A zirconium-on-platinum substitution in L12 Pt3Cr (substitution level 1/24) was studied in HSE (remark: doubtful), where its net spin magnetisation per cell equals 29.58 μB. Within TM, a hafnium-on-lutetium substitution in tetragonal MnLu2Se4 in I41/amd (substitution level 1/8) (remark: doubtful: the moment doesn't fit the electron count, so bands are partly filled on this k-mesh) is found to have a net spin magnetisation per cell of 19.22 μB and a maximum spin magnetic moment on a single atom of 4.247 μB. Within BEEF-vdW, a neutral iridium-on-aluminum antisite defect in cubic AlIrNbLi in F-43m (32-atom supercell) (remark: doubtful: the moment doesn't fit the electron count, so bands are partly filled on this k-mesh) is found to have a net spin magnetisation per cell of 2.881 μB and a maximum spin magnetic moment on a single atom of 0.957 μB. An antimony-on-cadmium substitution in tetragonal CdCuAgSiS4 in I-4 (substitution level 1/4) was studied in HSEsol (remark: doubtful), where its net spin magnetisation per cell equals 0.500 μB and its maximum spin magnetic moment on a single atom equals 0.164 μB. A neutral Cu interstitial in Ca3RuO6 in R-3 (40-atom cell) was studied in r²SCAN, where its net spin magnetisation per cell equals 9 μB and its maximum spin magnetic moment on a single atom equals 1.568 μB. Within r2SCAN+D3(BJ)-ATM, Bi substituting for Te (next to 3 Hg and 1 Zn) in MgHg2ZnTe4 in R3m (1 in 16) (remark: doubtful: the moment doesn't fit the electron count, so bands are partly filled on this k-mesh) is found to have a net spin magnetisation per cell of 0.556 μB and a maximum spin magnetic moment on a single atom of 0.105 μB. A neutral fluorine-site vacancy in rhombohedral cesium lead fluoride (CsPbF3) in R3c (30-atom supercell) was studied in r²SCAN, where its net spin magnetisation per cell equals 1 μB and its maximum spin magnetic moment on a single atom equals 0.241 μB. A fluorine-on-oxygen substitution (next to 3 Lu) in hexagonal ScLuLa2O6 in P-6m2 (substitution level 1/24) was studied in HSE, where its net spin magnetisation per cell equals 1 μB and its maximum spin magnetic moment on a single atom equals 0.049 μB.